Computed values

Compound, Symmetry, Case, Method, Density of states within about 0.2 eV of the Fermi level [states/eV per atom]
ZrNbGa, P4/nmm, "(100) facet, 9.6 Å film", r²SCAN, 0.864